First-principles data

## zinc-blende gallium arsenide, H_i-H_i complex, charge 0, Cs but nearly D2d symmetry, local vibrational mode: the 3rd highest of 4, mainly a rattling of the whole H2 molecule
RPBE at r2SCAN's lattice results
harmonic vibrational frequency (64-site supercell, single k-point): 700 cm^-1

## reaction SiN(CH3)2* + H* → HN(CH3)2* + Si* on Si-terminated C49-TiSi2(021) (axes a < c < b)
harmonic transition-state theory on r2SCAN+rVV10//rev-vdW-DF2 results
remark: the same calculation in rev-vdW-DF2 missed its lab check on barriers; the saddle is only one stage's, and another may be higher; DFT didn't follow the whole path
log10 k_fwd (s⁻¹ per site, unit coverages) at 200 °C: -4.1
log10 k_fwd (s⁻¹ per site, unit coverages) at 300 °C: -1.1
log10 k_fwd (s⁻¹ per site, unit coverages) at 400 °C: 0.9
log10(k_rev/s⁻¹) at 300 °C, per site at unit coverages: 4.5